- Sb3Te2 (0001) in P-3m1: r²SCAN+rVV10 surface formation energy 0.2 J/m^2
- Zr3TlO (130) in Cmcm: r2SCAN surface formation energy 1.4 J/m^2
- Li3Zn3ScTi5O16 (10-1) in P2_1: r2SCAN surface formation energy 1.2 J/m^2
- CaAgPO4 (021) in Cmcm: r2SCAN surface formation energy 0.8 J/m^2
- In2Ga (111) in I4/mcm: r²SCAN+rVV10 (remark: perhaps lowered by a distortion) surface formation energy 0.6 J/m^2
- ZnS in P6222, (11-20) surface: r²SCAN+rVV10 surface formation energy 0.6 J/m^2
- MnSn(PO4)2 in P21/m, (010) surface: r²SCAN+U surface formation energy 0.6 J/m^2
- Cu2CdO4 (211) in I4_1/a: r2SCAN surface formation energy 1.3 J/m^2